HSE06 hybrid DFT predicts that a C dangling bond (backed by three C, a C on a Si site of the top layer) with added Br near the interface of SiO2 on the polar faces of 4H-SiC (model 4) (1.1 Å into the 4H-SiC from interface 1, the Si face, (0001), of 4H-SiC against SiO2) (remark: one site in one model; the site was built around H, so may be tight; a lower structure may be missing; its depth differs with its charge; not checked against measurements) has a binding energy (positive if bound) relative to a free Br atom (charge 0 before and after) of 1.43 eV, a binding energy (positive if bound) relative to a free Br atom (Fermi level at the VBM of 4H-SiC) of -0.05 eV, a binding energy (positive if bound) relative to a free Br atom (Fermi level at mid-gap of 4H-SiC) of 1.43 eV and a binding energy (positive if bound) relative to a free Br atom (Fermi level at the CBM of 4H-SiC) of 1.43 eV.